- TiS2 (titanium disulfide) [P-3m1], biaxially strained by +1.5% in the (0001) plane: r2SCAN+rVV10 calculated minimum direct energy gap 0.610 eV
- Ge2BiSbS5 [Cm]: HSE06@PBE calculated minimum direct energy gap 0.810 eV
- HgZn2S2Se [Imm2]: HSE06@PBE calculated minimum direct energy gap 1.562 eV
- YAgOSe [I4_1md]: DFT (PBEsol) calculated minimum direct energy gap 2.288 eV